{"compound": "diamond-cubic germanium", "system": "sulfur-vacancy complex, at the measured lattice, charge +1, spin 1/2, about Cs symmetry, nucleus: Ge with 4 Ge at 2.44 to 2.48 Å, 5.85 Å from the atom with the most spin, mean of 2 alike", "method": "r²SCAN on HSE06 geometries", "remark": "probably depends on the cell's size; sensitive to the k-mesh; rough, as it's sensitive to the k-mesh; the isotropic part lacks core polarization", "isotropic ⁷³Ge hyperfine constant [MHz]": -11.1, "anisotropic ⁷³Ge hyperfine coupling constant b (A∥ = a + 2b) [MHz]": -2.26}
{"compound": "zinc-blende Si0.5Ge0.5", "system": "nickel-for-silicon substitution, an ordered alloy, charge -2, spin 1, about C3v symmetry, nucleus: Ge with 1 Ni at 2.33 Å and 3 Si at 2.39 to 2.41 Å, 2.33 Å from the atom with the most spin, mean of 3 alike", "method": "hybrid DFT (HSE06)", "remark": "the isotropic part lacks core polarization", "isotropic ⁷³Ge hyperfine constant [MHz]": -32.3, "anisotropic ⁷³Ge hyperfine coupling constant b (A∥ = a + 2b) [MHz]": -1.28}
{"compound": "rutile GeO2", "space_group": "P42/mnm", "system": "Ga on Ge's site next to Ga on Ge's site, charge 0, spin 1, about Cs symmetry, nucleus: Ge with 6 O at 1.82 to 1.93 Å, 1.93 Å from the atom with the most spin", "method": "PBEsol on HSE06 geometries", "remark": "not a gapped ground state in this method; the isotropic part lacks core polarization", "isotropic ⁷³Ge hyperfine constant [MHz]": 4.92, "anisotropic ⁷³Ge hyperfine coupling constant b (A∥ = a + 2b) [MHz]": 0.09}